Calculations on a single gas-phase pair of neutral Fe and Rh atoms (lowest electronic state found, relative to the separate atoms) with scalar-relativistic CCSD(T) (remark: not checked against measurements; less sure, as one determinant describes the pair poorly) yield an interaction energy at a separation of 1.5 Å of 6.820 eV, an interaction energy at a separation of 1.8 Å of -0.968 eV and an interaction energy at a separation of 2 Å of -2.026 eV.

Calculations on a single gas-phase pair of neutral Tc and Pb atoms (lowest electronic state found, relative to the separate atoms) with scalar-relativistic MP2 (remark: not checked against measurements) yield an interaction energy at a separation of 0.5 Å of 4003.7 eV, an interaction energy at a separation of 0.6 Å of 2217.8 eV, an interaction energy at a separation of 0.7 Å of 1290.0 eV, an interaction energy at a separation of 0.8 Å of 763.6 eV, an interaction energy at a separation of 0.9 Å of 465.7 eV and an interaction energy at a separation of 1 Å of 294.3 eV.